{"formula": "tetragonal Lu2GeTe", "sg": "#122", "xc": "DFT-r2SCAN", "formation energy [eV atom⁻¹]": -0.72}
{"formula": "cubic Mg6Si2N", "sg": "#225", "xc": "PET-OMat-S (machine-learned potential)", "formation energy [eV atom⁻¹]": -0.21}